First-principles data

We ran rev-vdW-DF2 on the band of the torsion of OH bonded to Hf (one mode per cell) at the reacting site before the step Hf-O-H* + GaMe3 → Hf-O-GaMe2* + CH4 (earlier: HfCl4 binds at O-H and loses Cl as HCl, then H2O replaces the grafted group's Cl with OH, releasing HCl (three times)) on OH-terminated α-cristobalite SiO2(101) with 4.9 single Si-OH groups per nm² (in-plane cell area of 1.6 nm²) (remark: not checked against measurements; less sure, as it couples to atoms that were held) and found that its infrared intensity (per cell, field normal to the surface) is 18 km/mol.